DFT results

compound & system & functional & remark & result \\
\hline
adsorbed CH3N(CH2)CH3 on Ru(0001) & - & r²SCAN+rVV10//rev-vdW-DF2 & the same calculation in rev-vdW-DF2 missed its lab check & E_form (ref. CH4(g), NH3(g), H2(g)) 1.66 eV \\
interstitial H in amorphous In-Ga-Zn-O with an In:Ga:Zn atomic ratio of 5:1:6 & independent structural model 5 with 162 atoms & r²SCAN + transition-state theory & a learned potential made the glass; the activation energy is too high, to judge by measurements & common logarithm of the defect's diffusion coefficient in cm² s⁻¹, charge state +1, 100 °C -15.9; common logarithm of the defect's diffusion coefficient in cm² s⁻¹, charge state +1, 200 °C -12.9; common logarithm of the defect's diffusion coefficient in cm² s⁻¹, charge state +1, 300 °C -10.9; common logarithm of the defect's diffusion coefficient in cm² s⁻¹, charge state +1, 400 °C -9.5 \\
Ti(NH3)Cl2(a) → TiCl2(a) + NH3(a), TiN(100), N/Ti termination & - & RPBE//rev-vdW-DF2 & this method puts whole depositions too far uphill & energy of reaction with all species adsorbed separately 0.16 eV \\
aqueous cleavage of the Si-O bond of SiF3-OPO(OH)2 (a cluster model of phosphosilicate glass) by HF with H3O⁺ & with 3 extra water molecules treated explicitly, 1 mol L⁻¹ preassembled etchant, via an associative pathway & PBE0-D3(BJ)/SMD//B3LYP-D4 & this method missed its lab check; the change with temperature is unreliable & log10 of the pseudo-first-order Eyring rate constant per bond in s⁻¹ at 80 °C and 1 mol/L preassociated etchant 8.3 \\